BeCd4SSe4 (R3m) by r2SCAN -> calculated widest gap in the density of states around EF 1.303 eV, calculated energy gap between occupied and unoccupied states 1.303 eV
Sr2N2Cl(010) (C2/c), 8.1 Å thick film by HSE06 -> ionization energy 1.98 eV